Computed values

1. monoclinic HfO2 in P21/c, F on O's site next to interstitial H, on the O site with 3 Hf neighbours at a mean 2.08 Å, net spin 1 μB at charge +1 and 0 μB at charge 0, in a metastable form at charge 0: r²SCAN (remark: one charge is never the lowest (negative U)) mass-weighted displacement ΔQ between the charge states (+1/0) 1.75 amu^½ Å, largest displacement of an atom between the charge states (+1/0) 0.11 Å
2. beta-Si3N4, H in an interstitial position, total spin moment of 1 μB in the 0 charge state and 0 μB in the -1 charge state, with a metastable structure in the -1 charge state: DD-r2SCAN (remark: one charge is never the lowest (negative U)) mass-weighted displacement ΔQ between the charge states (0/-1) 2.90 amu^½ Å, largest displacement of an atom between the charge states (0/-1) 0.74 Å
3. diamond cubic Si in Fd-3m, vacancy of Si next to interstitial Cl, net spin 1 μB at charge +2 and 0 μB at charge +1: HSE06 (remark: may be a broken-symmetry spin state) mass-weighted displacement ΔQ between the charge states (+2/+1) 1.53 amu^½ Å, largest displacement of an atom between the charge states (+2/+1) 0.20 Å
4. H interstitial defect in the vicinity of the orthorhombic Hf0.5Zr0.5O2(100)/a-SiO2 interface, 2.7 Å inside a-SiO2 from interface 2, coordinated by 1 O (q = +1) or by 1 Si and 1 Zr (q = -1): HSE06 (remark: one site in one model; its depth differs with its charge; this method missed its lab check; includes rebonding) mass-weighted displacement ΔQ between the charge states (+1/-1) 10.3 amu^½ Å